{"compound": "NaCl-type NaBr", "method": "DFT (PBEsol)", "electron band mass [m₀]": 0.31}
{"compound": "GeSc₄Te₇", "space_group": "P-3m1", "method": "rev-vdW-DF2", "computed band gap [eV]": 0.47}
{"compound": "InAlO₃", "space_group": "R3c", "system": "+1% biaxial strain in the (10-10) plane", "method": "GW (G0W0@PBEsol)", "computed Eg (direct) [eV]": 3.766}
{"compound": "VNbO₄", "space_group": "I-4m2", "system": "+0.5% biaxial strain in the (001) plane", "method": "DFT (PBEsol)", "out-of-plane strain normal to (001) [%]": -0.963}
{"compound": "ordered MoSe₀.₂₅Te₁.₇₅", "space_group": "Pm", "method": "PBE0@PBE", "computed band gap [eV]": 1.70}
{"compound": "ordered Mg₀.₅Zn₀.₅O", "space_group": "P3m1", "system": "-2% biaxial strain in the (0001) plane", "method": "DFT-LDA", "out-of-plane strain normal to (0001) [%]": 2.205}
{"compound": "GeSiO4", "space_group": "Cmmm", "system": "+2% uniaxial strain along [100]", "method": "MACE-MPA-0+D3(BJ) (machine-learned potential)", "atomic volume [Å3/atom]": 8.9}
{"compound": "ZrPtS₄", "space_group": "P2/m", "system": "-1.2% uniaxial strain along [010]", "method": "PBE+D3(BJ)", "atomic volume [Å3/atom]": 19.6}
{"compound": "ScGaSe₂Te", "space_group": "R3m", "method": "PBE+D3(BJ)", "calculated density [g/cm³]": 5.486, "average nearest-neighbor distance [angstrom]": 2.675, "unit cell dimension a [angstrom]": 3.885, "c [angstrom]": 27.81, "avg. NN distance at the Sc site (6 neighbors) [angstrom]": 2.725}
{"compound": "ordered HfSe₀.₇₅S₀.₇₅Te₀.₅", "system": "2D slab", "method": "PBE+D3(BJ)", "remark": "doubtful", "workfunction [eV]": 5.06}
{"compound": "InH₂Cl", "space_group": "P6/mmm", "method": "PET-OMAD-S (machine-learned potential)", "atomic volume [Å3/atom]": 14.9}
{"compound": "Hf₂SnO₆", "space_group": "P-3m1", "method": "HSE06@PBE", "computed Eg (direct) [eV]": 4.834}
{"compound": "HfTiSi2O8", "space_group": "Pmmm", "system": "-1.5% biaxial strain in the (010) plane", "method": "DFT (PBEsol)", "atomic volume [Å3/atom]": 9.5}
{"compound": "Al2S3", "space_group": "R-3c", "system": "+3% biaxial strain in the (0001) plane", "method": "DFT (PBE)", "out-of-plane strain normal to (0001) [%]": -1.685}
{"compound": "BaCaTi2O6", "space_group": "P4/mmm", "method": "DFT (PBEsol)", "C33 [GPa]": 334.1, "C44 [GPa]": 89.06, "Poisson's ratio νH in the Hill approximation": 0.264, "longitudinal wave velocity of the polycrystalline aggregate [km s⁻¹]": 7.902, "shear sound speed (polycrystalline) [km s⁻¹]": 4.477, "Debye characteristic temperature from elastic data [K]": 647.4}
{"compound": "ScTaO₄", "space_group": "P-4m2", "method": "DFT (PBE)", "atomic volume [Å3/atom]": 10.8}
{"compound": "ordered Sn₀.₆Si₀.₄", "space_group": "Cm", "system": "-3% biaxial strain in the (001) plane", "method": "DFT (PBEsol)", "E_strained − E_unstrained [meV atom⁻¹]": 17.89, "avg. in-plane stress (+ = tension) [GPa]": -3.392}
{"compound": "Pr₂SnPb₂", "space_group": "P4/mbm", "method": "DFT (PBEsol)", "formation energy [eV/atom]": -0.44}
{"compound": "ordered In₀.₅Al₀.₅Sb", "space_group": "P-4m2", "system": "+2% biaxial strain in the (110) plane, other dimensions held", "method": "revTPSS", "electron band mass [m₀]": 0.03}
{"compound": "Ba₂AsNbO₆", "space_group": "P4/mmm", "method": "DFT (PBEsol)", "density of states N(E) averaged over approximately EF ± 0.2 eV [states/eV per atom]": 0.062}
{"compound": "CdMnBi₂", "space_group": "P4/nmm", "method": "MACE-MPA-0 (machine-learned potential)", "formation energy [eV/atom]": 0.21}
{"compound": "LaLi₂In", "space_group": "Fm-3m", "system": "at 0.5 GPa", "method": "DFT (r2SCAN)", "density of states N(E) averaged over approximately EF ± 0.2 eV [states/eV per atom]": 0.232, "average Fermi velocity [10⁵ m/s]": 4.205}
{"compound": "B2 MgAu", "space_group": "Pm-3m", "method": "DFT (PBE)", "C44 [GPa]": 49.61}
{"compound": "cubic perovskite BaMoO₃", "system": "-2% biaxial strain in the (110) plane", "method": "AM05", "remark": "doubtful: the k-mesh, or the interpolation on it, may be too coarse", "density of states N(E) averaged over approximately EF ± 0.2 eV [states/eV per atom]": 0.358}